Computed values

* ScAsS4 (P-1, no. 2): PET-OMAD-S+D3(BJ) (machine-learned potential) mean atomic volume 20.5 A^3/atom